{"compound": "amorphous In-Ga-O with In:Ga = 3:1", "system": "O atom (bonded to 2 In and 2 Ga; 3.22 Å from the defect) at an O vacancy (charge +2; the missing O was bonded to 2 In and 2 Ga; nearest metals Ga at 2.2 Å, Ga at 2.3 Å, In at 2.3 Å, In at 2.4 Å and Ga at 3.6 Å)", "method": "r2SCAN", "remark": "not checked against measurements; a learned potential made the glass; without the cell's charged background, about 0.2 eV higher per unit of positive charge; with the core hole its sign may differ", "O 1s XPS binding energy shift (initial-state approximation) referenced to the mean of all O sites in the defect-free film [eV]": 0.19, "initial-state O 1s core-level shift (CLS) from the same atom's binding energy in the pristine structure [eV]": 0.18}
{"compound": "In₂O₃ in the amorphous phase", "system": "O atom (bonded to 4 In; 3.43 Å from the defect) at interstitial H (charge +1; as a hydroxyl; nearest metals In at 2.5 Å, In at 2.6 Å, In at 2.6 Å, In at 3.0 Å and In at 3.4 Å)", "method": "r2SCAN", "remark": "not checked against measurements; a learned potential made the glass; without the cell's charged background, about 0.2 eV higher per unit of positive charge; with the core hole its sign may differ", "O 1s XPS binding energy shift (initial-state approximation) referenced to the mean of all O sites in the defect-free film [eV]": 0.95, "initial-state O 1s core-level shift (CLS) from the same atom's binding energy in the pristine structure [eV]": 0.13}
{"compound": "amorphous In-Ga-Zn oxide (In:Ga:Zn = 1:1:4)", "system": "O atom (bonded to 1 In and 3 Zn; 3.09 Å from the defect) at an O vacancy (charge 0; the missing O was bonded to 1 In and 3 Zn; nearest metals Zn at 1.5 Å, Zn at 1.6 Å, Zn at 1.6 Å, In at 2.4 Å and Zn at 3.6 Å)", "method": "r2SCAN", "remark": "not checked against measurements; a learned potential made the glass; with the core hole its sign may differ", "O 1s XPS binding energy shift (initial-state approximation) referenced to the mean of all O sites in the defect-free film [eV]": 0.00, "initial-state O 1s core-level shift (CLS) from the same atom's binding energy in the pristine structure [eV]": -0.16}
{"compound": "amorphous indium gallium zinc oxide with an atomic ratio of In:Ga:Zn = 1:4:1", "system": "O atom (bonded to 1 In, 1 Ga and 1 Zn; 3.89 Å from the defect) at an O vacancy (charge +2; the missing O was bonded to 1 In and 2 Ga; nearest metals Ga at 2.1 Å, In at 2.1 Å, Ga at 2.6 Å, Ga at 3.0 Å and In at 3.5 Å)", "method": "r2SCAN", "remark": "not checked against measurements; a learned potential made the glass; without the cell's charged background, about 0.2 eV higher per unit of positive charge; with the core hole its sign may differ", "O 1s XPS binding energy shift (initial-state approximation) referenced to the mean of all O sites in the defect-free film [eV]": -0.31, "initial-state O 1s core-level shift (CLS) from the same atom's binding energy in the pristine structure [eV]": 0.19}